Computed values

compound & case & functional & remark & result \\
\hline
the aqueous equilibrium [Ag(C2H4NO2)(H2O)3] ⇌ [Ag(C2H4NO2)(OH)]⁻ + 2 H2O + H⁺ & ligand, in any protonation state: glycinate & ωB97M-V/C-PCM//B3LYP-D4 with no outer waters and a literature proton hydration energy & the same calculation in ωB97M-V/SMD missed its lab check & acidity constant pK_a at 25 °C 11.9 \\
loss of H⁺ and 2 H$_{2}$O from [Cd(C$_{4}$H$_{4}$O$_{6}$)(H$_{2}$O)$_{5}$] to form [Cd(C$_{4}$H$_{4}$O$_{6}$)(OH)(H$_{2}$O)$_{2}$]⁻ in water & ligand, in any protonation state: L-tartrate & LC-ωPBE-D3(BJ)/SMD//B3LYP-D4 with no outer waters and a literature proton hydration energy & the same calculation in ωB97M-V/SMD missed its lab check; the method's mean absolute error on like measurements is 4.1 log units & acidity constant pK_a at 25 °C 10.0 \\
dissociation of aqueous [Au(CH$_{3}$N$_{5}$)(OH)(H$_{2}$O)$_{2}$]²⁺ into [Au(CH$_{3}$N$_{5}$)(OH)$_{2}$(H$_{2}$O)]⁺ and H⁺ & ligand, in any protonation state: 5-aminotetrazolate & PBE0-D3(BJ)/SMD//B3LYP-D4 with 12 explicit outer waters & the same calculation in ωB97M-V/SMD missed its lab check; the method's mean absolute error on like measurements is 2.2 log units & acidity constant pK_a at 25 °C -1.0 \\
the aqueous equilibrium [Ta(C4H3O6)(OH)3]⁻ + H2O ⇌ [Ta(C4H3O6)(OH)4]²⁻ + H⁺ & ligand, in any protonation state: L-tartrate & r2SCAN-D4/SMD//B3LYP-D4 with 12 explicit outer waters & the same calculation in ωB97M-V/SMD missed its lab check; the method's mean absolute error on like measurements is 2.6 log units & acidity constant pK_a at 25 °C 7.5 \\
the aqueous equilibrium [Bi(H3SiO4)(H2O)7]²⁺ ⇌ [Bi(H3SiO4)(OH)(H2O)5]⁺ + H2O + H⁺ & ligand, in any protonation state: silicate & r2SCAN-D4/SMD//B3LYP-D4 with 12 explicit outer waters & the same calculation in ωB97M-V/SMD missed its lab check; the method's mean absolute error on like measurements is 2.6 log units & acidity constant pK_a at 25 °C -0.3 \\
loss of H⁺ and 2 H$_{2}$O from [La(C$_{6}$H$_{4}$O$_{2}$)(H$_{2}$O)$_{7}$]⁺ in water to give [La(C$_{6}$H$_{4}$O$_{2}$)(OH)(H$_{2}$O)$_{4}$] & ligand, in any protonation state: catecholate & r2SCAN-D4/SMD//B3LYP-D4 with no outer waters and a literature proton hydration energy & the same calculation in ωB97M-V/SMD missed its lab check; the method's mean absolute error on like measurements is 4.0 log units & acidity constant pK_a at 25 °C 13.6 \\
solution-phase equilibrium [LaF$_{4}$(H$_{2}$O)$_{3}$]⁻ ⇄ [LaF$_{4}$(OH)(H$_{2}$O)$_{2}$]²⁻ + H⁺ (solvent: water) & - & PBE0-D3(BJ)/SMD//B3LYP-D4 with 12 explicit outer waters & the same calculation in ωB97M-V/SMD missed its lab check; the method's mean absolute error on like measurements is 2.2 log units & acidity constant pK_a at 25 °C 14.4 \\
the aqueous equilibrium [Ga(C10H13N2O8)(H2O)] ⇌ [Ga(C10H12N2O8)]⁻ + H2O + H⁺ & ligand, in any protonation state: ethylenediaminetetraacetate & ωB97M-V/SMD//B3LYP-D4 with 12 explicit outer waters & this method missed its lab check; the method's mean absolute error on like measurements is 1.6 log units; a structure keeps a stray imaginary mode & acidity constant pK_a at 25 °C 1.7; standard molar Gibbs energy of reaction at 25 °C 9.4 kJ/mol \\
formation of [Zr(HPO$_{4}$)(OH)(H$_{2}$O)$_{4}$]⁺(aq) from [Zr(H$_{2}$PO$_{4}$)(OH)(H$_{2}$O)$_{6}$]²⁺(aq) with release of H⁺ and 2 H$_{2}$O into solution & ligand, in any protonation state: phosphate & ωB97M-V/C-PCM//B3LYP-D4 with no outer waters and a literature proton hydration energy & the same calculation in ωB97M-V/SMD missed its lab check & acidity constant pK_a at 25 °C -9.7 \\
dissociation of aqueous [VO(NH$_{3}$)(H$_{2}$O)$_{4}$]²⁺ into [VO(NH$_{3}$)(OH)(H$_{2}$O)$_{3}$]⁺ and H⁺ & - & PBE0-D3(BJ)/SMD//B3LYP-D4 with no outer waters and a literature proton hydration energy & the same calculation in ωB97M-V/SMD missed its lab check; the method's mean absolute error on like measurements is 4.1 log units & acidity constant pK_a at 25 °C 1.0 \\
H⁺ release from [TiO(C$_{4}$H$_{6}$O$_{6}$)(H$_{2}$O)$_{4}$]²⁺ yielding [Ti(C$_{4}$H$_{5}$O$_{6}$)(OH)$_{2}$(H$_{2}$O)$_{2}$]⁺ + H$_{2}$O in water & ligand, in any protonation state: L-tartrate & LC-ωPBE-D3(BJ)/SMD//B3LYP-D4 with no outer waters and a literature proton hydration energy & the same calculation in ωB97M-V/SMD missed its lab check; the method's mean absolute error on like measurements is 4.1 log units & acidity constant pK_a at 25 °C -4.6 \\
solution-phase equilibrium [TaO(C$_{3}$H$_{2}$O$_{4}$)(OH)$_{2}$(H$_{2}$O)]⁻ ⇄ [TaO(C$_{3}$H$_{2}$O$_{4}$)(OH)$_{3}$]²⁻ + H⁺ (solvent: water) & ligand, in any protonation state: malonate & r2SCAN-D4/SMD//B3LYP-D4 with 12 explicit outer waters & the same calculation in ωB97M-V/SMD missed its lab check; the method's mean absolute error on like measurements is 2.6 log units & acidity constant pK_a at 25 °C 4.3 \\
aqueous deprotonation reaction [Fe(H$_{3}$SiO$_{4}$)(H$_{2}$O)$_{5}$]⁺ → [Fe(H$_{3}$SiO$_{4}$)(OH)(H$_{2}$O)$_{4}$] + H⁺ & ligand, in any protonation state: silicate & ωB97M-V/C-PCM//B3LYP-D4 with no outer waters and a literature proton hydration energy & the same calculation in ωB97M-V/SMD missed its lab check & acidity constant pK_a at 25 °C 10.3 \\
aqueous deprotonation reaction [Mn(CH$_{2}$N$_{5}$)(H$_{2}$O)$_{5}$]⁺ → [Mn(CH$_{2}$N$_{5}$)(OH)(H$_{2}$O)$_{4}$] + H⁺ & ligand, in any protonation state: 5-aminotetrazolate & PBE0-D3(BJ)/SMD//B3LYP-D4 with 12 explicit outer waters & the same calculation in ωB97M-V/SMD missed its lab check; the method's mean absolute error on like measurements is 2.2 log units & acidity constant pK_a at 25 °C 7.7 \\
acid dissociation [Hg(CH$_{3}$N$_{5}$)(OH)(H$_{2}$O)$_{2}$]⁺(aq) ⇌ [Hg(CH$_{2}$N$_{5}$)(OH)(H$_{2}$O)](aq) + H$_{2}$O + H⁺(aq) & ligand, in any protonation state: 5-aminotetrazolate & PBE0-D3(BJ)/SMD//B3LYP-D4 with no outer waters and a literature proton hydration energy & the same calculation in ωB97M-V/SMD missed its lab check; the method's mean absolute error on like measurements is 4.1 log units & acidity constant pK_a at 25 °C 1.3 \\
aqueous equilibrium [Fe(C4H4O6)(H2O)3] + 2 H2O ⇌ [Fe(C4H4O6)(OH)(H2O)4]⁻ + H⁺ & ligand, in any protonation state: L-tartrate & r2SCAN-D4/SMD//B3LYP-D4 with 12 explicit outer waters & the same calculation in ωB97M-V/SMD missed its lab check; the method's mean absolute error on like measurements is 2.6 log units & acidity constant pK_a at 25 °C 7.4 \\